Simulation summary

crystal & symmetry & case & method & remark & substitution energy E_sub [eV] \\
\hline
α-TiAu & - & silver dopant on a gold site, 1 out of 16 & PET-OMat-S (machine-learned potential) & - & 0.75 \\
Ta2AgF12 & P-1 & O substituting for F (site 4 of 6), 1 in 24 & rVV10 & - & 2.61 \\
hexagonal La-Y-Ni-Ga compound LaYNi4Ga2 & P-6m2 & copper dopant on a nickel site (next to 3 Ga, 1 La, 3 Ni and 3 Y), 1 out of 16 & DFT (PBEsol) & - & 0.31 \\
chalcopyrite-type ZnGeP2 & - & selenium dopant on a zinc site, 1 out of 8 & PET-OMat-S (machine-learned potential) & - & 2.81 \\
monoclinic Cu2CdGeSe2Te2 & C2 & gallium dopant on a germanium site, 1 out of 4 & hybrid DFT (HSE06) & doubtful: it includes the strain energy of another functional's geometry & -0.42 \\
CsB2TaO6 & Pmn21 & P substituting for O (site 1 of 4), 1 in 24 & r²SCAN+D3(BJ)-ATM & - & 6.69 \\
orthorhombic Fe-Co-Pt-Ni compound Fe6Co3Pt4Ni3 & Cmmm & silver dopant on a cobalt site (next to 8 Fe and 4 Pt), 1 out of 6 & r²SCAN+rVV10 & doubtful: it includes the strain energy of another functional's geometry & 0.81 \\
NiAu3 & C2/m & Mn substituting for Ni, 1 in 8 & DFT (PBEsol) & - & -0.36 \\
cubic La-Co-Sn compound La3CoSn & Pm-3m & iridium dopant on a cobalt site, 1 out of 8 & MACE-MPA-0 (machine-learned potential) & - & -0.75 \\
famatinite-type Cu3AsSe4 & - & tungsten dopant on a copper site (site 2 of 2), 1 out of 12 & hybrid DFT (HSE06) & - & 2.00 \\
monoclinic rubidium gold zinc sulfide RbAuZnS2 & C2/m & arsenic dopant on a sulfur site, 1 out of 12 & hybrid DFT (HSE06) & doubtful: it includes the strain energy of another functional's geometry & 2.52 \\
rhombohedral TaTe2H & R3m & bromine dopant on a tellurium site (site 2 of 2), 1 out of 32 & r²SCAN+D3(BJ)-ATM & doubtful & 0.54 \\
hexagonal aluminum boride AlB2 & P6/mmm & hafnium dopant on an aluminum site, 1 out of 18 & hybrid DFT (HSE06) & doubtful & -1.80 \\
monoclinic Ga7AlP3As5 & Cm & sulfur dopant on a phosphorus site (site 3 of 3), 1 out of 6 & DFT-LDA & doubtful: it includes the strain energy of another functional's geometry & 0.15 \\
monoclinic Sn2Ge3S2Se3 & Cm & lithium dopant on a germanium site (site 1 of 3), 1 out of 9 & DFT (PBEsol) & - & -1.64 \\
trigonal HfPd3Te7Se & P3m1 & phosphorus dopant on a tellurium site (site 2 of 7), 1 out of 21 & SOGGA & doubtful: it includes the strain energy of another functional's geometry & 0.67 \\